DFT results

r2SCAN+rVV10 with HSE06 band edges run on cubic ZrO2(111)/cubic C(110) heterojunction, fit 2 finished: valence-band edge of the film above that of the substrate = -1.51 eV, conduction-band edge of the film above that of the substrate = -1.82 eV
r2SCAN+rVV10 with HSE06 band edges run on rhombohedral BaTiO3(11-20)/cubic CaF2(110) heterojunction finished: valence-band edge of the film above that of the substrate = 2.94 eV, conduction-band edge of the film above that of the substrate = -2.89 eV
r2SCAN+rVV10 with HSE06 band edges run on SiC(111)B (F-43m)/hexagonal GaN(0001)A heterojunction, fit 2 finished: valence-band edge of the film above that of the substrate = -0.0271 eV, conduction-band edge of the film above that of the substrate = -1.00 eV; vs lab value: the interface of GaN with SiC: valence band offset = 0.48 eV (in size, (0001) face, type II, capacitance-voltage); the interface of SiC with GaN: conduction band offset = 0.62 eV (in size, on 6H-SiC, type-II)
r2SCAN+rVV10 with HSE06 band edges run on Fm-3m NaBr(110) on Cmme Pb2OClF(001), fit 2 finished: valence-band edge of the film above that of the substrate = -0.0734 eV, conduction-band edge of the film above that of the substrate = 1.93 eV
r2SCAN+rVV10 with HSE06 band edges run on monoclinic AlNbO4(20-1)/cubic Na2O(110) heterojunction finished: valence-band edge of the film above that of the substrate = -3.24 eV, conduction-band edge of the film above that of the substrate = -1.72 eV
r2SCAN+rVV10 with HSE06 band edges run on hexagonal BaAgSb(10-12)/monoclinic Ba3P14(10-1) heterojunction finished: valence-band edge of the film above that of the substrate = 1.93 eV, conduction-band edge of the film above that of the substrate = -0.154 eV
r2SCAN+rVV10 with HSE06 band edges run on cubic BaTe(100)/cubic RbCaF3(100) heterojunction finished: valence-band edge of the film above that of the substrate = 4.95 eV, conduction-band edge of the film above that of the substrate = -1.72 eV
r2SCAN+rVV10 with HSE06 band edges run on Pnma GdScO3(100) on Fd-3m Ge(110), fit 2 (remark: 4f levels left out) finished: valence-band edge of the film above that of the substrate = -3.71 eV, conduction-band edge of the film above that of the substrate = 1.90 eV
r2SCAN+rVV10 with HSE06 band edges run on cubic BaZrO3(100)/tetragonal Ba2ZnN2(001) heterojunction, fit 3 finished: valence-band edge of the film above that of the substrate = -2.09 eV, conduction-band edge of the film above that of the substrate = 1.40 eV
r2SCAN+rVV10 with HSE06 band edges run on tetragonal AuI(001)/tetragonal ZnGa2Te4(100) heterojunction finished: valence-band edge of the film above that of the substrate = 0.447 eV, conduction-band edge of the film above that of the substrate = 1.01 eV
r2SCAN+rVV10 with HSE06 band edges run on hexagonal Ba4Ta2O9(0001)/monoclinic CaAl4O7(11-1) heterojunction finished: valence-band edge of the film above that of the substrate = 0.710 eV, conduction-band edge of the film above that of the substrate = 0.430 eV
r2SCAN+rVV10 with HSE06 band edges run on P21/c SrNb2O6(101) on P42/mnm MgF2(101) finished: valence-band edge of the film above that of the substrate = 1.93 eV, conduction-band edge of the film above that of the substrate = -3.19 eV
r2SCAN+rVV10 with HSE06 band edges run on cubic GaSb(111)A/rhombohedral Al2O3(0001) heterojunction finished: valence-band edge of the film above that of the substrate = 4.82 eV, conduction-band edge of the film above that of the substrate = -2.76 eV
r2SCAN+rVV10 with HSE06 band edges run on tetragonal BaZrN2(001)/tetragonal Sr3Ti2O7(001) heterojunction finished: valence-band edge of the film above that of the substrate = 1.77 eV, conduction-band edge of the film above that of the substrate = 0.297 eV
r2SCAN+rVV10 with HSE06 band edges run on trigonal Hf2N2S(0001)/monoclinic Te2O5(10-1) heterojunction, fit 2 finished: valence-band edge of the film above that of the substrate = 2.03 eV, conduction-band edge of the film above that of the substrate = 0.443 eV
r2SCAN+rVV10 with HSE06 band edges run on orthorhombic MoO3(100)/cubic K2O(111) heterojunction finished: valence-band edge of the film above that of the substrate = -2.34 eV, conduction-band edge of the film above that of the substrate = -2.35 eV
r2SCAN+rVV10 with HSE06 band edges run on orthorhombic AlInN2(010) [wurtzite (10-10)]/cubic BN(100) heterojunction finished: valence-band edge of the film above that of the substrate = -0.924 eV, conduction-band edge of the film above that of the substrate = -4.20 eV
r2SCAN+rVV10 with HSE06 band edges run on cubic K2Se(110)/HfO2(010) (Pbca) heterojunction finished: valence-band edge of the film above that of the substrate = 1.92 eV, conduction-band edge of the film above that of the substrate = -1.13 eV
r2SCAN+rVV10 with HSE06 band edges run on Aea2 Si2CN4(100) on I41/a ZrGeO4(001) finished: valence-band edge of the film above that of the substrate = 1.89 eV, conduction-band edge of the film above that of the substrate = 1.84 eV
r2SCAN+rVV10 with HSE06 band edges run on tetragonal BaHBr(001)/cubic Lu2O3(100) heterojunction finished: valence-band edge of the film above that of the substrate = 1.13 eV, conduction-band edge of the film above that of the substrate = -0.505 eV
r2SCAN+rVV10 with HSE06 band edges run on monoclinic Ca3WO6(010)/tetragonal SnO2(100) heterojunction, fit 2 finished: valence-band edge of the film above that of the substrate = -0.445 eV, conduction-band edge of the film above that of the substrate = 1.32 eV
r2SCAN+rVV10 with HSE06 band edges run on cubic CdSe(110)/TiO2(110) (P42/mnm) heterojunction finished: valence-band edge of the film above that of the substrate = 2.35 eV, conduction-band edge of the film above that of the substrate = 0.368 eV
r2SCAN+rVV10 with HSE06 band edges run on Fm-3m Na2S(111) on P63/mmc MoSe2(0001), fit 2 finished: valence-band edge of the film above that of the substrate = 0.232 eV, conduction-band edge of the film above that of the substrate = 2.42 eV
r2SCAN+rVV10 with HSE06 band edges run on cubic Ar(100)/cubic PrN(100) heterojunction, fit 2 (remark: 4f levels left out) finished: valence-band edge of the film above that of the substrate = -7.99 eV, conduction-band edge of the film above that of the substrate = 2.01 eV
r2SCAN+rVV10 with HSE06 band edges run on hexagonal CdS(11-20)/orthorhombic Ca2Sn(100) heterojunction finished: valence-band edge of the film above that of the substrate = -2.51 eV, conduction-band edge of the film above that of the substrate = -0.701 eV
r2SCAN+rVV10 with HSE06 band edges run on Pnma SrZnO2(001) on P42/mnm MnF2(101) finished: valence-band edge of the film above that of the substrate = -0.192 eV, conduction-band edge of the film above that of the substrate = -1.15 eV
r2SCAN+rVV10 with HSE06 band edges run on tetragonal KInTe2(211)/rhombohedral SbI3(10-11) heterojunction finished: valence-band edge of the film above that of the substrate = 0.777 eV, conduction-band edge of the film above that of the substrate = 0.198 eV
r2SCAN+rVV10 with HSE06 band edges run on hexagonal Ca5P3O12F(10-11)/TiO2(101) (P42/mnm) heterojunction finished: valence-band edge of the film above that of the substrate = -1.16 eV, conduction-band edge of the film above that of the substrate = 3.01 eV
r2SCAN+rVV10 with HSE06 band edges run on orthorhombic YScO3(100)/cubic HgF2(110) heterojunction finished: valence-band edge of the film above that of the substrate = 1.72 eV, conduction-band edge of the film above that of the substrate = 5.54 eV
r2SCAN+rVV10 with HSE06 band edges run on orthorhombic KO(110)/tetragonal SnO2(100) heterojunction finished: valence-band edge of the film above that of the substrate = 1.40 eV, conduction-band edge of the film above that of the substrate = 2.79 eV
r2SCAN+rVV10 with HSE06 band edges run on tetragonal SmSF(001)/tetragonal CuGaSe2(110) heterojunction (remark: 4f levels left out) finished: valence-band edge of the film above that of the substrate = -1.64 eV, conduction-band edge of the film above that of the substrate = -0.965 eV
r2SCAN+rVV10 with HSE06 band edges run on cubic YNiSb(110)/orthorhombic MoO3(100) heterojunction finished: valence-band edge of the film above that of the substrate = 3.01 eV, conduction-band edge of the film above that of the substrate = 0.210 eV